{"formula": "I/InP(110) with 5.4 I atoms nm⁻² adsorbed on the originally clean surface", "case": "reaction I(g) → I(surface), surface area of 1.47 nm² per cell", "xc": "HSE06//r²SCAN+rVV10", "remark": "r2SCAN+rVV10 missed its lab check on metals; a rebuilt layer, which a real surface needn't reach", "average reaction energy from zero to this coverage [eV]": -2.14}
{"formula": "bare tetragonal SrTiO3(001), TiO2-ended, after 0.8 O per nm² were each replaced by 2 F", "case": "reaction O(surface) + F2(g) → 2 F(surface) + 1/2 O2(g), surface area of 1.21 nm² per cell", "xc": "r²SCAN+rVV10", "remark": "not checked against measurements", "average reaction energy from zero to this coverage [eV]": -5.76}
{"formula": "structurally rearranged fluorine-bearing amorphous HfO2 with 2.5 oxygen atoms per square nanometer each replaced by 2 F", "case": "reaction O(surface) + 2 HF(g) → 2 F(surface) + H2O(g), surface area of 1.20 nm² per cell", "xc": "HSE06//r²SCAN+rVV10", "remark": "not checked against measurements; a rebuilt layer, which a real surface needn't reach; one patch of a glass that a learned potential made; the slab may be too thin", "coverage-averaged reaction energy, 1.7 nm⁻² → this coverage [eV]": -1.28}
{"formula": "H/GaAs(110) with 17.7 H atoms nm⁻² adsorbed on the originally clean surface", "case": "reaction 1/2 H2(g) → H(surface), surface area of 1.35 nm² per cell", "xc": "RPBE//r²SCAN+rVV10", "remark": "r2SCAN+rVV10 missed its lab check on metals; a rebuilt layer, which a real surface needn't reach", "average reaction energy from zero to this coverage [eV]": 0.21, "coverage-averaged reaction energy, 13.3 nm⁻² → this coverage [eV]": 0.43}
{"formula": "S-adsorbed Ag(111) (θ = 3.5 S/nm², initially adsorbate-free surface)", "case": "reaction 1/2 S2(g) → S(surface), surface area of 0.86 nm² per cell", "xc": "rev-vdW-DF2//r²SCAN+rVV10", "remark": "r2SCAN+rVV10 missed its lab check", "average reaction energy from zero to this coverage [eV]": -1.23, "coverage-averaged reaction energy, 1.2 nm⁻² → this coverage [eV]": -1.21}
{"formula": "initially bare β-Si3N4(10-10), after replacing 0.8 N per nm² by 3 Br each", "case": "reaction N(surface) + 3 HBr(g) → 3 Br(surface) + NH3(g), 1.32 nm² cell", "xc": "r²SCAN+rVV10", "remark": "not checked against measurements; a rebuilt layer, which a real surface needn't reach", "average reaction energy from zero to this coverage [eV]": -7.11}
{"formula": "Cl-substituted GaN(0001) (5.7 NH2 replaced per nm², top Ga initially 75% NH2-capped and 25% NH3-capped)", "case": "reaction NH2(surface) + HCl(g) → Cl(surface) + NH3(g), surface area of 1.05 nm² per cell", "xc": "r²SCAN+rVV10", "remark": "not checked against measurements; the polar slab has an unscreened field", "average reaction energy from zero to this coverage [eV]": -1.00, "coverage-averaged reaction energy, 2.9 nm⁻² → this coverage [eV]": -0.84}
{"formula": "initially bare NiSi(010), in the setting Pnma, whose b is the shortest axis, after adsorbing 0.9 O per nm²", "case": "reaction H2O(g) → O(surface) + H2(g), 1.13 nm² cell", "xc": "RPBE//r²SCAN+rVV10", "remark": "not checked against measurements; a rebuilt layer, which a real surface needn't reach; the starting surface has a lower form", "average reaction energy from zero to this coverage [eV]": -0.63}
{"formula": "Ge(100)-(2×1):H (one H per dimer atom) with 12.5 O per nm² adsorbed", "case": "reaction O(g) → O(surface), surface area of 1.28 nm² per cell", "xc": "r²SCAN+rVV10", "remark": "this method missed its lab check on metals; a rebuilt layer, which a real surface needn't reach", "average reaction energy from zero to this coverage [eV]": -5.57}
{"formula": "I-adsorbed Ru(10-10) (θ = 8.7 I/nm², initially adsorbate-free surface)", "case": "reaction 1/2 I2(g) → I(surface), surface area of 0.92 nm² per cell", "xc": "RPBE//r²SCAN+rVV10", "remark": "r2SCAN+rVV10 missed its lab check; its electronic state is in doubt; r2SCAN+rVV10's magnetism here may be an artefact", "average reaction energy from zero to this coverage [eV]": -1.22, "coverage-averaged reaction energy, 6.5 nm⁻² → this coverage [eV]": -0.07}
{"formula": "F-adsorbed Nb(110) (θ = 19.6 F/nm², initially adsorbate-free surface)", "case": "reaction HF(g) → F(surface) + 1/2 H2(g), surface area of 0.92 nm² per cell", "xc": "RPBE//r²SCAN+rVV10", "remark": "r2SCAN+rVV10 missed its lab check; a rebuilt layer, which a real surface needn't reach", "average reaction energy from zero to this coverage [eV]": -1.30}
{"formula": "S-adsorbed Al(100) (θ = 18.9 S/nm², initially adsorbate-free surface)", "case": "reaction H2S(g) → S(surface) + H2(g), surface area of 1.27 nm² per cell", "xc": "RPBE//r²SCAN+rVV10", "remark": "r2SCAN+rVV10 missed its lab check; a rebuilt layer, which a real surface needn't reach", "average reaction energy from zero to this coverage [eV]": -1.33}
{"formula": "diamond(100)-(2×1), with one H on each dimer atom, after adsorbing 7.9 O per nm²", "case": "reaction H2O(g) → O(surface) + H2(g), surface area of 1.01 nm² per cell", "xc": "r²SCAN+rVV10", "remark": "this method missed its lab check on metals", "average reaction energy from zero to this coverage [eV]": 0.61}
{"formula": "rearranged form of bare monoclinic ZrO2(001), after replacing 2.8 O per nm² by S", "case": "reaction O(surface) + H2S(g) → S(surface) + H2O(g), surface area of 1.07 nm² per cell", "xc": "RPBE//r²SCAN+rVV10", "remark": "not checked against measurements", "average reaction energy from zero to this coverage [eV]": -0.05, "coverage-averaged reaction energy, 0.9 nm⁻² → this coverage [eV]": -0.04}
{"formula": "Cl-adsorbed Ta(110) (θ = 4.3 Cl/nm², initially adsorbate-free surface)", "case": "reaction HCl(g) → Cl(surface) + 1/2 H2(g), surface area of 0.92 nm² per cell", "xc": "r²SCAN+rVV10", "remark": "this method missed its lab check", "average reaction energy from zero to this coverage [eV]": -2.76}
{"formula": "rearranged form of fluorinated α-Al2O3(1-102), with terminal F and bridging F, after replacing 4.9 O per nm² by 2 F each", "case": "reaction O(surface) + F2(g) → 2 F(surface) + 1/2 O2(g), 1.22 nm² cell", "xc": "r²SCAN+rVV10", "remark": "not checked against measurements; a rebuilt layer, which a real surface needn't reach", "average reaction energy from zero to this coverage [eV]": -4.92}